{"formula": "orthorhombic TaZn₂", "sg": "Cmmm, no. 65", "case": "-1.6% uniaxial strain along [001]", "xc": "PBEsol", "near-Fermi-level density of states (DOS, window half-width ≈ 0.2 eV) [states/eV per atom]": 0.295, "strain energy [meV per atom]": 1.612, "uniaxial normal stress (compression negative) [GPa]": -1.722}